Ni2Rh4GaAl in P4/mmm by r2SCAN -> rhodium site moment 0.55 μ_B, aluminum site moment -0.03 μ_B
SrAlF6 in Fm-3m by r2SCAN -> fluorine site moment 0.16 μ_B
Y4CoCu3 in Pmm2 by r2SCAN -> cobalt site moment 1.33 μ_B
CoNi2Pt3 in Cmmm by r2SCAN -> cobalt site moment 2.22 μ_B